Calculated properties

According to r²SCAN, the (101) facet of MgAl2S4 (magnesium thioaluminate) (space group I-4, no. 82) (remark: may be polar) has a surface energy σ of 0.7 J/m^2.

According to GGA-PBEsol, the Fe7Ga4Al20(210) surface (space group Pm-3, no. 200) (nonmagnetic calculation) (remark: may be polar) has a surface energy σ of 1.7 J/m^2.

At the r²SCAN level, the (10-12) surface of Sc2Ti3Sn3 (space group P63/mcm) shows a surface energy σ of 0.9 J/m^2.

According to r²SCAN, the LiTi3N4(110) surface (space group Pm-3m, no. 221) has a surface energy σ of 1.5 J/m^2.